Simulation summary

## polar orthorhombic (Pca21) HfO2 with Ce on 6.25% of the cation sites, (001) film at +3% biaxial strain, one quasi-random Hf30Ce2O64 cell
PBEsol results
remark: not checked against measurements
lattice constant a: 5.405 Å
lattice constant b: 5.197 Å
lattice constant c: 4.985 Å

## L12 Pt₃Ag
PBEsol results
lattice constant a: 3.9399 Å
experiment: a = 3.89 Å (L1_2)